Computed values

[r2SCAN] AgSn4As4P (space group R-3m): volume-normalized absorption cross-section of a small spherical particle in water, averaged over λ = 700–1350 nm = 4.6 μm² per μm³, volume-normalized absorption cross-section of a small spherical particle in water, averaged over λ = 400–700 nm = 7.9 μm² per μm³